Calculations on one NO molecule in organosilicate glass (SiCOH) with one methyl group to three Si (modelled as Si30C10O55H30) (at one cell's lowest site, centred 2.87 Å from the nearest atom of the undisturbed glass, closest contact O to H 2.79 Å) with rev-vdW-DF2 on r2SCAN+rVV10 geometries (remark: not checked against measurements; the glass is a bond-switching model; the search can miss sites where the gas takes an electron or reacts) yield a solution energy (from the free gas, negative if bound) of -0.26 eV.

Calculations on CH2CH2CHC on Ir(211) with r2SCAN+rVV10//rev-vdW-DF2 (remark: the same calculation in rev-vdW-DF2 missed its lab check) yield a formation energy (against CH4(g) and H2(g)) of 2.82 eV.

With ωB97M-V/SMD//B3LYP-D4, we obtain for the aqueous oxidation of the Si-Ge bond of Si(GeH3)(OH)2-GeH3 (a cluster model of SiGe) by HO2⁻ (3 further explicit waters, etchant at 1 mol/L, multistep oxidation) (remark: this method missed its lab check; the change with temperature is unreliable; ωB97M-V's barriers for Ge and SiGe are far above those from measured etch rates) a Gibbs energy barrier at 80 °C (largest rise from the reactants or any minimum reached first) of 35.0 kJ/mol and a log10 of the Eyring rate per bond in s⁻¹ (80 °C, 1 mol/L of etchant) of 7.7.

With DFT (LDA), we obtain for Be/Si co-substituted wurtzite GaN with cation-site fractions of 16.7% Be and 16.7% Si (no applied stress, one SQS realization with cell contents Ga32Be8Si8N48) (remark: not checked against measurements) an electromechanical coupling kt² of 1.3 %.

Calculations on an O atom (bonded to 1 In and 3 Zn; 3.94 Å from the defect) at an O vacancy holding two H (charge 0; as two H on metals; the missing O was bonded to 4 In; nearest metals In at 2.1 Å, In at 2.2 Å, In at 2.2 Å, In at 2.3 Å and Zn at 3.5 Å) in amorphous InZnO_x (In/Zn = 1/1) with LAK on r2SCAN geometries (remark: such values missed their lab check; a learned potential made the glass) yield a quadrupole coupling C_Q of ¹⁷O of 1.00 MHz.

With B2GP-PLYP-D3(BJ)//ωB97X-D3(BJ), we obtain for the gas-phase EI fragmentation pathway MoO2FCl + e⁻ → MoO2Cl + F⁺ + 2e⁻ (remark: not checked against measurements) a thermochemical threshold energy at 0 K of 23.00 eV.

With ωB97X-D3(BJ), we obtain for gaseous Pt(CH3)2(NH2)2 a dipole moment of 1.16 D.

With hybrid DFT (HSE06), we obtain for a vacant O site in baddeleyite (ZrO2) (charge -1, spin 1/2, on the O site with 4 Zr at a mean 2.21 Å, about C1 symmetry, nucleus: Zr with 6 O at 2.03 to 2.32 Å, 3.31 Å from the atom with the most spin) (remark: hardly checked against measurements for such a metal; much of the isotropic part may be the PAW potential's error; the isotropic part is numerically unsure by about 3 MHz; the orbital term is left out, and may be large; the isotropic part lacks core polarization) an isotropic ⁹¹Zr hyperfine coupling a of 10.8 MHz.